r2SCAN+rVV10 run on bare C54-phase TiSi2(001), Ta atom (bonded to 4 N, and to 2 Si of the surface) of intact adsorbed Ta(NtBu)(NEt2)3, 0.64 nm⁻² coverage (remark: the thin slab distorts; the surface is metastable, as it has a lower form; partly dissociated, with a bond stretched by over 18%; at best metastable, as a reacted form is lower; a bond of the surface opens) finished: Ta-N bond length (min) = 1.79 Å, maximum bond distance r_max(Ta–N) = 2.40 Å, shortest Ta–Si bond length to the surface = 2.78 Å, d_max(Ta–Si_surf) = 2.89 Å, z − z(top heavy atom of the adsorbate-free surface) = 2.4 Å
r2SCAN meta-GGA run on amorphous indium-gallium oxide (1:5 In:Ga), O atom (bonded to 1 In and 2 Ga; 3.65 Å from the defect) at an O vacancy holding one H (charge -1; as H on metal; the missing O was bonded to 3 Ga; nearest metals Ga at 2.0 Å, Ga at 2.2 Å, Ga at 2.2 Å, Ga at 3.4 Å and In at 3.5 Å) (remark: such values missed their lab check; a learned potential made the glass; it may ionize in a larger cell; metals trap two of the electrons, and in HSE06 such forms are almost never as stable as charge +1) finished: nuclear quadrupole coupling constant C_Q of ¹⁷O = 5.58 MHz, η (EFG) = 0.13
LAK on r2SCAN geometries run on amorphous oxide with a metal composition of In:Ga:Zn = 2:3:1, Ga atom (bonded to 4 O at 1.81 to 1.91 Å), sample 3, generated by quenching, no defect introduced (remark: such values missed their lab check; a learned potential made the glass) finished: nuclear quadrupole coupling constant C_Q of ⁷¹Ga = 9.0 MHz
r2SCAN+rVV10 run on Ag at the coincidence interface of Cu(111) with two sheets of 2H-MoS2, Γ = 1/1.04 atoms/nm², 19:12 interface supercell, twisted by 6.6°, MoS2 lattice strained -0.2% and -0.2% (remark: not checked against measurements; an idealized interface, with no sites tried inside the MoS2) finished: E_seg at the most favorable segregation site, relative to a substitutional site in bulk Cu (negative if bound) = -0.24 eV
DFT (PBEsol) run on atomic Os on a single PtSe2 sheet (1T polytype, isolated adatom) (remark: the same calculation in r2SCAN+rVV10 missed its lab check on barriers; the adatom is metastable, as it's lower once it enters or rearranges the surface; it may sink or react before it hops; assumes that the spin changes freely along the path; functionals disagree on its spin) finished: lowest hopping diffusion barrier = 1.293 eV
r2SCAN+rVV10//rev-vdW-DF2 run on step acac → CH3C(O)CHC(CH2)O + H with all species adsorbed on rhodium (100), acac: acetylacetonate (remark: not checked against measurements) finished: reaction energy with each species adsorbed separately = -0.61 eV
PBEsol ΔSCF on r2SCAN+rVV10 geometries run on hydroxylated alpha-phase Al2O3 (0001) with 15.3 × 10¹⁴ bridging OH groups per cm², Al atom (bonded to 3 Cl, and to 3 O of the surface) of intact adsorbed Al2Cl6, 0.73 nm⁻² coverage (remark: not checked against measurements; partly dissociated, with a bond stretched by over 18%) finished: Al 2p3/2 core-level shift with respect to Al bound to 4 Cl atoms in gaseous Al2Cl6 = -3.55 eV
r2SCAN meta-GGA run on cobalt disilicide (Fm-3m), Zn-on-Co substitution (remark: not checked against measurements) finished: Zn impurity formation energy, referenced to bulk Zn and bulk Co = 2.00 eV
RPBE//rev-vdW-DF2 run on the reaction ScBr3* → ScBr2* + Br* on Al/Sc-terminated Al3Sc(111) precovered with 3.4 CH3CH(CH2)CH3 per nm², 1.16 nm² cell (remark: the barrier may be too high, as the path starts above the reactants' lowest state; the saddle has no imaginary mode on a rigid slab; the layer rearranges into a higher form than its reference, and a lower one may exist; any barrier to entering the layer is left out) finished: transition-state level on the energy profile, with the gas-phase reactant as zero = 1.60 eV
RPBE//rev-vdW-DF2 run on surface step Ir(acac)(CO)2* → Ir(CO)2* + acac* on the iridium (111) surface predosed with 23.0 B per nm², 1.61 nm² cell, acac: acetylacetonate (remark: the layer has a lower arrangement that the search missed; the search may have missed a lower arrangement of the layer; DFT didn't follow the whole path) finished: barrier height from the adsorbed reactant to the transition state = 0.50 eV, transition-state level on the energy profile, with the gas-phase reactant as zero = -0.08 eV, E_TS(covered) − E_TS(clean), both relative to the gas phase = -0.58 eV
HISS run on 4H-carborundum, As-on-Si substitution adjacent to a P-on-C substitution, on the hexagonal site of C and the quasi-cubic site of Si, magnetic moment 0 μB at charge +2 and 1 μB at charge +1, metastable configuration at charge +2 (remark: the same atoms are lower as another defect; one charge is never the lowest (negative U); the pair isn't bound at some charges; from an extrapolated curve; such values missed their lab check) finished: lattice relaxation energy in charge state +1, starting from the relaxed structure of charge state +2 = 0.50 eV, S (q = +1, from the q = +2 geometry) = 14
r2SCAN+rVV10 run on Al+V co-substituted Hf0.5Zr0.5O2 with the tetragonal P42/nmc structure (cation-site fractions: 9.38% Al, 9.38% V), fully relaxed, single Hf13Zr13Al3V3O64 SQS (remark: the tetragonal cell is distorted, and is tetragonal only on average) finished: effective coordination number (ECN) of Al = 4.2, d_mean(Al), bond length = 1.823 Å, effective coordination number (ECN) of Hf = 6.4, d_mean(Hf), bond length = 2.117 Å, effective coordination number (ECN) of Zr = 6.3, d_mean(Zr), bond length = 2.126 Å
RPBE//r2SCAN+rVV10 run on bare diamond(100) with symmetric dimers (2×1), etch step NF3(g) → F (on 1 C) + NF2 (near the surface, with no covalent bond to it) (NF3 breaking its N-F bond), supercell cross-section 1.01 nm² (remark: not checked against measurements; its electronic state is in doubt; r2SCAN+rVV10's magnetism here may be an artefact) finished: initial-state adsorption energy E_ad (negative for binding) = 0.10 eV
RPBE//r2SCAN+rVV10 run on β-Si3N4(10-10) surface with 4.5 NH2 groups and 4.5 NH groups per nm², etch step (*N)2SiF2 + H2O(g) → (*N)SiF2(OH) + *NH (H2O breaking the Si-N back bond; once the site has reacted with 1 HF), supercell cross-section 1.32 nm² (remark: not checked against measurements) finished: initial-state adsorption energy E_ad (negative for binding) = -0.29 eV, reaction energy from separated reactants to product = 0.16 eV
HISS + one-dimensional multiphonon theory with HSE06 coupling run on bixbyite In2O3 (Ia-3), Br on O's site, net spin 1 μB at charge +2 and 0 μB at charge +1 (remark: the host also self-traps holes; the repulsion is overstated; such values missed their lab check badly, and real capture can be far faster) finished: hole-capture cross section of the +1 charge state at room temperature, direct multiphonon process = 2.3e-21 cm²
PBEsol on rescaled r2SCAN geometries run on Ru-Al compound Ru2Al3 (I4/mmm), Ar at a vacancy trap on the Al sublattice, most stable Al vacancy site, Ar with 5 Ru and 9 Al neighbors (remark: not checked against measurements; the small cell strains the interstitial, raising its energy) finished: binding energy E_b between the vacancy and the Ar interstitial (zero-point vibrations omitted, positive if binding is favourable) = 5.47 eV, trapping energy of interstitial argon at the vacancy (positive if trapping is favourable, including r2SCAN zero-point energy) = 5.48 eV
r2SCAN+rVV10 run on antipolar orthorhombic (Pbca) ZrO2 with Sn on 6.25% of the cation sites, clamped to the polar phase's (111) plane at -2% biaxial strain, in its own lowest orientation, one quasi-random Zr30Sn2O64 cell (remark: not checked against measurements) finished: relative energy with respect to the ferroelectric Pca2_1 film = -22.7 meV per formula unit
r2SCAN on r2SCAN+rVV10 geometries run on Ge(100)-(2×1) with the dangling bond of every dimer atom saturated by one H, surface Ge atom (bonded to 3 Ge, and to Ru of the adsorbate; 1.2 Å below the adsorbate-free surface's top heavy atom; one of 2 alike) beside reacted RuO4 (split into GeHO3Ru (with GeH from the slab, on Ge) and O (on Ge)), 0.78 nm⁻² coverage (remark: other products may be lower) finished: ground-state QTAIM charge of Ge = 0.14 e, final-state Bader charge of Ge, including the core-hole charge = -0.21 e, spread of the Ge 3d5/2 initial-state shifts across like atoms (highest minus lowest) = 0.06 eV
LAK ΔSCF on r2SCAN geometries run on amorphous In-Zn oxide (In:Zn = 1:1), O atom (of a hydroxyl; neighbours Zn at 1.93 Å (which has 4 O), Zn at 1.94 Å (4 O); H at 0.980 Å; 0.98 Å from the defect) at interstitial H (charge -1; as a hydroxyl; nearest metals Zn at 2.5 Å, Zn at 2.6 Å, Zn at 2.7 Å, In at 2.9 Å and Zn at 3.2 Å) (remark: a learned potential made the glass; it may ionize in a larger cell; metals trap two of the electrons, and in HSE06 such forms are almost never as stable as charge +1; without the cell's charged background, about 0.2 eV higher per unit of positive charge) finished: O 1s BE shift vs. mean O BE of the defect-free film = 1.03 eV
RPBE//r2SCAN+rVV10 run on initially bare Pd(111), after adsorbing 5.1 Br per nm², reaction HBr(g) → Br(surface) + 1/2 H2(g), 0.79 nm² cell (remark: r2SCAN+rVV10 missed its lab check; its electronic state is in doubt; r2SCAN+rVV10's magnetism here may be an artefact) finished: coverage-averaged reaction energy, 0 → this coverage = -0.74 eV
r2SCAN+rVV10 run on a bilayer of SnSSe (Se-Sn-S from the bottom) on PtSe2 in AbC AcB stacking, sites lettered from the bottom, anions in capitals, strained to a common lattice (remark: not checked against measurements) finished: vdW gap d_vdW (atomic plane to atomic plane) = 3.123 Å, potential step ΔV (upper minus lower vacuum) = -108.7 mV, interlayer shear mode (SM) frequency for rigid layers = 14.3 cm^-1, ω_LBM (rigid layers) = 25.0 cm^-1, electron transfer between the layers (positive when the upper layer gains electrons) = -5.06 ×10¹² cm⁻²
ωB97M-V//ωB97X-D3(BJ) run on gas-phase dissociation MnCp(CO)(N2)⁻ → Mn(CO)(N2)⁻ + Cp (remark: not checked against measurements; spin-contaminated; a ground state's spin is unsure) finished: D(0 K) = 3.54 eV
optB88-vdW on rev-vdW-DF2 geometries run on bare monoclinic ZrO2(-111) substrate, ordered monolayer of the carboxylic acid C8H8O2 (R-COOH → RCOO* + H*, R = benzyl, H* on a surface anion), packing density 2.25 molecules/nm², 1 per supercell (remark: this kind of calculation missed its lab check; such changes were mostly too negative) finished: work function change upon coating (vacuum level shift, no band bending) = -1.13 eV
r2SCAN+rVV10 run on initially unpassivated, dimerized silicon (100) in the buckled p(2×2) structure, after adsorbing 3.4 nitrogen atoms per nm², 1.18 nm^2 surface supercell (remark: a rebuilt layer, which a real surface needn't reach) finished: n_bb,broken per simulation cell = 6